Calculated properties

Compound & Case & Theory & Remark & Result \\
\hline
low-density a-InGaZnO4 (ρ = 5.24 g/cm³) & O atom (bonded to 1 Ga and 2 Zn; to 1 In, 1 Ga and 1 Zn without the defect; 2.87 Å from the defect) at interstitial H (charge -1; as a hydroxyl; nearest metals Zn at 2.4 Å, Ga at 2.6 Å, In at 2.6 Å, In at 2.7 Å and Ga at 2.9 Å) & r²SCAN & such values missed their lab check; a learned potential made the glass; metals trap two of the electrons, and in HSE06 such forms are almost never as stable as charge +1; the sign means little, as η is near 1 & nuclear quadrupole coupling constant C_Q of ¹⁷O -3.78 MHz; asymmetry parameter η of the electric field gradient tensor 0.98 \\
non-crystalline In–Ga–Zn oxide with [In]:[Ga]:[Zn] = 1:3:2 & O atom (bonded to 4 Zn at 1.93 to 2.05 Å), defect-free, quenched sample 2 & r²SCAN & such values missed their lab check; a learned potential made the glass & nuclear quadrupole coupling constant C_Q of ¹⁷O -1.98 MHz; asymmetry parameter η of the electric field gradient tensor 0.43 \\
amorphous Ga-Zn mixed oxide with a molar Ga-to-Zn ratio of 1:2 & O atom (bonded to 4 Zn; 3.27 Å from the defect) at an O vacancy (charge 0; the missing O was bonded to 2 Ga and 1 Zn; nearest metals Ga at 1.5 Å, Ga at 1.6 Å, Zn at 2.0 Å, Zn at 2.7 Å and Zn at 3.6 Å) & HSE06 on r²SCAN geometries & such values missed their lab check; a learned potential made the glass & nuclear quadrupole coupling constant C_Q of ¹⁷O 4.03 MHz \\
non-crystalline In–Ga–Zn oxide with [In]:[Ga]:[Zn] = 4:2:3 & O atom (bonded to 3 In; 3.93 Å from the defect) at an O vacancy holding one H (charge +1; as H on metal; the missing O was bonded to 1 In, 1 Ga and 2 Zn; nearest metals Zn at 1.9 Å, Zn at 2.0 Å, Ga at 2.9 Å, Ga at 3.0 Å and In at 3.7 Å) & r²SCAN & such values missed their lab check; a learned potential made the glass; includes a lasting rearrangement of the glass & nuclear quadrupole coupling constant C_Q of ¹⁷O 6.10 MHz; asymmetry parameter η of the electric field gradient tensor 0.15 \\